First-principles data

Formula & Symmetry & Case & Functional & Atomic volume [Å³ per atom] \\
\hline
Sr2BiSbO2S3 & P-1 & P-1 order with 80% unlike pairs & MACE-MPA-0 (machine-learned potential) & 23.0 \\
orthorhombic SmPdGe (samarium palladium germanide) & No. 63 & - & DFT-PBEsol & 20.8 \\
rhombohedral NbS2 (niobium sulfide) & No. 160 & - & r2SCAN+D3(BJ) & 19.1 \\
tetragonal Sr2Zn3Ga4Si (strontium zinc gallium silicide) & No. 115 & - & DFT-PBEsol & 19.6 \\